Sc$_{2}$GeSiO$_{7}$ (#8); DFT-PBEsol (remark: doubtful); electron band mass: 2.20 m_e
bismuth telluride (#166), nanosheet, 1 layer; HSE06@PBE; electron affinity χ: 4.09 eV [expt.: Bi2Te3 (R-3m): electron affinity 5.2 eV]
ordered PbSe$_{0.5}$Te$_{0.5}$ (#166); DFT-PBEsol; electron band mass: 0.12 m_e
corundum-type In2O3 (R-3c), (0001) surface, 12.3 Å film; r²SCAN+rVV10 (remark: doubtful: it includes the strain energy of another functional's geometry); surface energy σ: 1.49 J/m²